Calculated properties

DFT (r2SCAN) gives C on N's site next to C on Si's site in β-Si3N4 (space group P63/m) (charge -1, on the N site with 3 Si at 1.73 to 1.74 Å, atom: C with 1 C at 1.37 Å and 2 Si at 1.81 Å, part of the defect) a Bader charge of C (ground state) of -1.38 e.
r2SCAN on r2SCAN+rVV10 geometries predicts that a C atom (bonded to O and Co, and to 3 Mo of the surface; one of 2 alike) of intact adsorbed CoCp(CO)2 on bare Mo(110) (coverage 0.89 per nm²) has a Bader charge of C (ground state) of -0.10 e, a Bader charge of C (with the core hole, counting its charge) of -0.66 e and an adsorbate's gain of Bader electrons with the core hole (which overstates the charge transfer) of 1.08.
r2SCAN on r2SCAN+rVV10 geometries predicts that a C atom (in C4H10Ga; bonded to 2 H, C and Ga, and to W of the surface) of reacted GaEt3 (split into C4H10Ga (on W) and C2H5 (on W)) on bare W(110) (coverage 0.88 per nm²) (remark: other products may be lower) has a Bader charge of C (ground state) of -0.42 e, a Bader charge of C (with the core hole, counting its charge) of -1.18 e and an adsorbate's gain of Bader electrons with the core hole (which overstates the charge transfer) of 0.65.
r2SCAN on r2SCAN+rVV10 geometries predicts that a C atom (in C2F3O2; bonded to 3 F and C) of reacted CF3COOH (split into C2F3O2 (on Al) and H (on O)) on OH-terminated amorphous Al2O3 (7.2 OH nm⁻²) (adsorbate coverage of 0.90 per nm²) (remark: one small patch, and a learned potential made the glass; the surface is metastable, as it has a lower form; other products may be lower) has a Bader charge of C (ground state) of 1.87 e, a Bader charge of C (with the core hole, counting its charge) of 0.94 e and an adsorbate's gain of Bader electrons with the core hole (which overstates the charge transfer) of 0.08.
r2SCAN on r2SCAN+rVV10 geometries gives a C atom (bonded to 3 H and C) of intact adsorbed Pt(MeCp)Me3 on bare TiN (100) substrate (adsorbate coverage of 0.86 per nm²) (remark: partly dissociated, with a bond stretched by over 18%) a Bader charge of C (ground state) of -0.03 e, a Bader charge of C (with the core hole, counting its charge) of -1.16 e and an adsorbate's gain of Bader electrons with the core hole (which overstates the charge transfer) of 0.43.
r2SCAN on r2SCAN+rVV10 geometries gives a C atom (in C2H6N; bonded to 3 H and N; one of 2 alike) of the adsorbed product of the step Hf(NMe2)4 → Hf(NMe2)3* + NMe2* on pristine anatase TiO2(101) (adsorbate coverage of 0.86 per nm²) (remark: the product may have lower forms) a Bader charge of C (ground state) of 0.42 e, a Bader charge of C (with the core hole, counting its charge) of -0.78 e, an adsorbate's gain of Bader electrons with the core hole (which overstates the charge transfer) of 0.25 and a range of the initial-state C 1s shifts over the like atoms (highest less lowest) of 0.08 eV.
r2SCAN on r2SCAN+rVV10 geometries predicts that a C atom (bonded to 3 H and N; C-N 1.44 Å; one of 4 alike) of intact adsorbed Sn(NMe2)4 on adsorbate-free Ru(0001) (adsorbate coverage of 0.99 per nm²) (remark: partly dissociated, with a bond stretched by over 18%; at best metastable, as a reacted form is lower) has a Bader charge of C (ground state) of 0.37 e, a Bader charge of C (with the core hole, counting its charge) of -0.76 e, an adsorbate's gain of Bader electrons with the core hole (which overstates the charge transfer) of 0.58 and a range of the initial-state C 1s shifts over the like atoms (highest less lowest) of 0.08 eV.
r2SCAN on r2SCAN+rVV10 geometries gives a C atom (bonded to 3 H, and to Ir of the surface) of intact adsorbed CH3 on adsorbate-free Ir(111) (adsorbate coverage of 0.98 per nm²) a Bader charge of C (ground state) of -0.19 e, a Bader charge of C (with the core hole, counting its charge) of -1.10 e and an adsorbate's gain of Bader electrons with the core hole (which overstates the charge transfer) of 0.67.
r2SCAN on r2SCAN+rVV10 geometries gives a C atom (in C9H17HfN2O3; bonded to 3 H and N; one of 3 alike) of the adsorbed product of the step O-Hf(C5H5)(NMe2)2* + O3 → O-Hf(C5H5)(NMe2)(NMeCH2-OOOH)* (earlier: HfCp(NMe2)3 binds at O-H and loses NMe2 as HNMe2) on α-cristobalite SiO2(101) with 4.9 single silanols per nm² (coverage 0.61 per nm²) (remark: the product may have lower forms) a Bader charge of C (ground state) of 0.35 e, a Bader charge of C (with the core hole, counting its charge) of -0.78 e, an adsorbate's gain of Bader electrons with the core hole (which overstates the charge transfer) of 0.10 and a range of the initial-state C 1s shifts over the like atoms (highest less lowest) of 0.18 eV.
DFT (r2SCAN) gives a defect pair of substitutional phosphorus on the silicon site and substitutional fluorine on the carbon site in 4H-silicon carbide (4H polytype, charge +2, on the C site with 4 Si at 1.89 Å and the Si site with 4 C at 1.89 to 1.90 Å, atom: C with 1 P at 1.87 Å and 3 Si at 1.90 to 1.91 Å, 1.9 Å from the defect) a Bader charge of C (ground state) of -2.42 e and a change in the Bader charge of C (from the perfect crystal) of 0.31 e.
r2SCAN on r2SCAN+rVV10 geometries gives a C atom (bonded to 3 H and Si; one of 4 alike) of intact adsorbed SiMe3(NHSiMe3) on bare C54-TiSi2(001) (coverage 0.64 per nm²) (remark: the thin slab distorts; the surface is metastable, as it has a lower form; a bond of the surface opens) a Bader charge of C (ground state) of -0.67 e and a range of the initial-state C 1s shifts over the like atoms (highest less lowest) of 0.15 eV.
r2SCAN on r2SCAN+rVV10 geometries gives a C atom (in C6H17N2OZr; bonded to 3 H and C; one of 2 alike) of the adsorbed product of the step O-Zr(NEtMe)3* + H2O → O-Zr(NEtMe)2(OH)* + HNEtMe (earlier: Zr(NEtMe)4 binds at O-H and loses NEtMe as HNEtMe) on OH-terminated amorphous InGaZnO4 (6.9 OH nm⁻²) (adsorbate coverage of 0.86 per nm²) (remark: one small patch, and a learned potential made the glass; the surface is metastable, as it has a lower form; the product may have lower forms) a Bader charge of C (ground state) of 0.01 e, a Bader charge of C (with the core hole, counting its charge) of -1.13 e, an adsorbate's gain of Bader electrons with the core hole (which overstates the charge transfer) of 0.13 and a range of the initial-state C 1s shifts over the like atoms (highest less lowest) of 0.29 eV.
r2SCAN on r2SCAN+rVV10 geometries gives a C atom (bonded to 3 H and Si; C-Si 1.87 Å; one of 3 alike) of intact adsorbed SiMe4 on adsorbate-free Rh(111) (adsorbate coverage of 1.01 per nm²) a Bader charge of C (ground state) of -0.74 e and a range of the initial-state C 1s shifts over the like atoms (highest less lowest) of 0.10 eV.
r2SCAN on r2SCAN+rVV10 geometries predicts that a C atom (in C7H11HfN; bonded to H, 2 C and Hf; one of 5 alike) of the adsorbed product of the step O-H* + O-Hf(C5H5)(NMe2)2* → (O)2Hf(C5H5)(NMe2)* + HNMe2 (earlier: HfCp(NMe2)3 binds at O-H and loses NMe2 as HNMe2) on hydroxylated monoclinic HfO2(-111), with 2.3 terminal OH and 2.3 bridging OH per nm² (coverage 0.76 per nm²) (remark: the product may have lower forms) has a Bader charge of C (ground state) of -0.08 e, a Bader charge of C (with the core hole, counting its charge) of -1.27 e, an adsorbate's gain of Bader electrons with the core hole (which overstates the charge transfer) of 0.19 and a range of the initial-state C 1s shifts over the like atoms (highest less lowest) of 0.23 eV.
r2SCAN on r2SCAN+rVV10 geometries predicts that a C atom (bonded to 3 H and C; one of 6 alike) of gaseous tris(acetylacetonato)aluminium (Al(acac)3) (isolated molecule) has a Bader charge of C (ground state) of 0.00 e and a Bader charge of C (with the core hole, counting its charge) of -1.14 e.
r2SCAN on r2SCAN+rVV10 geometries gives a C atom (bonded to H, N and 2 C; one of 2 alike) of intact adsorbed SiH3(NiPr2) on bare Si(100) p(2×2) surface with tilted dimers (adsorbate coverage of 0.85 per nm²) (remark: at best metastable, as a reacted form is lower) a Bader charge of C (ground state) of 0.36 e, a Bader charge of C (with the core hole, counting its charge) of -0.74 e and an adsorbate's gain of Bader electrons with the core hole (which overstates the charge transfer) of 0.17.
r2SCAN on r2SCAN+rVV10 geometries predicts that a C atom (bonded to 2 H, C and In) of gaseous (3-dimethylaminopropyl)dimethylindium (InMe2(dmp)) (one molecule in free space) has a Bader charge of C (ground state) of -0.30 e and a Bader charge of C (with the core hole, counting its charge) of -1.10 e.
r2SCAN on r2SCAN+rVV10 geometries predicts that a C atom (bonded to 3 H and Si; one of 12 alike) of gaseous bis(bis(trimethylsilyl)amido)tin (Sn(hmds)2) (one molecule in free space) has a Bader charge of C (ground state) of -0.67 e, a Bader charge of C (with the core hole, counting its charge) of -1.36 e and a range of the initial-state C 1s shifts over the like atoms (highest less lowest) of 0.26 eV.
r2SCAN on r2SCAN+rVV10 geometries predicts that a C atom (in C5H8O2; bonded to O and 2 C) of reacted acetylacetone (enol) (inserted into a surface Ge-Si bond) on Si0.5Ge0.5(100) with Si–OH and Ge–H on every dimer, alternating sides along the dimer row (adsorbate coverage of 0.82 per nm²) (remark: one random arrangement of the alloy; other products may be lower) has a Bader charge of C (ground state) of 0.47 e.
r2SCAN on r2SCAN+rVV10 geometries predicts that a C atom (bonded to H and 2 N; C-N 1.32 to 1.34 Å) of intact adsorbed 1,2,4-triazole on bare Cu(111) (coverage 1.14 per nm²) has a Bader charge of C (ground state) of 1.12 e.
r2SCAN on r2SCAN+rVV10 geometries predicts that a C atom (bonded to 3 H and Si; one of 12 alike) of gaseous bis(bis(trimethylsilyl)amido)germanium (Ge(hmds)2) (one molecule in free space) has a Bader charge of C (ground state) of -0.71 e, a Bader charge of C (with the core hole, counting its charge) of -1.41 e and a range of the initial-state C 1s shifts over the like atoms (highest less lowest) of 0.13 eV.
r2SCAN on r2SCAN+rVV10 geometries predicts that a C atom (bonded to H and 2 C; C-C 1.35 to 1.46 Å; the higher in binding energy of 2 such) of gaseous 1-methylcyclopentadiene (MeCpH) (one molecule in free space) has a Bader charge of C (ground state) of -0.07 e and a Bader charge of C (with the core hole, counting its charge) of -1.20 e.
r2SCAN on r2SCAN+rVV10 geometries gives a C atom (bonded to 3 H and B) of intact adsorbed BMe3 on bare RuAl (110) substrate (adsorbate coverage of 1.00 per nm²) a Bader charge of C (ground state) of -0.68 e, a Bader charge of C (with the core hole, counting its charge) of -1.39 e and an adsorbate's gain of Bader electrons with the core hole (which overstates the charge transfer) of 0.52.
r2SCAN on r2SCAN+rVV10 geometries predicts that a C atom (bonded to 2 O and C, and to N of the surface) of intact adsorbed acetic acid on bare GaN (10-10) substrate (adsorbate coverage of 1.01 per nm²) (remark: at best metastable, as a reacted form is lower) has a Bader charge of C (ground state) of 1.34 e, a Bader charge of C (with the core hole, counting its charge) of 0.23 e and an adsorbate's gain of Bader electrons with the core hole (which overstates the charge transfer) of 0.64.